Calculated properties

Calculations on Rb2HfSe3 [Cmcm] with r²SCAN+rVV10 yield a cell volume per atom of 33.5 Å3/atom.
With HSE06+D3, we obtain for orthorhombic SnInCuS3 [Cmc2_1] a cell volume per atom of 20.8 Å3/atom.
Calculations on monoclinic AuNa5O3 [C2/m] with r2SCAN yield a cell volume per atom of 15.1 Å3/atom.
Calculations on tetragonal ZrTm4N5 [I4/m] with r2SCAN yield a cell volume per atom of 13.2 Å3/atom.
With r2SCAN, we obtain for cubic Pd6Ca2Sb [Fm-3m] a cell volume per atom of 19.6 Å3/atom.
Calculations on rhombohedral InBi2Te4 [R-3m] with r²SCAN+rVV10 yield a cell volume per atom of 33.4 Å3/atom.
Calculations on MnFeAl12 [Amm2] with r2SCAN yield a cell volume per atom of 14.9 Å3/atom.
Calculations on Ag2CuTaTe4 [P-42m] with r2SCAN yield a cell volume per atom of 30.9 Å3/atom.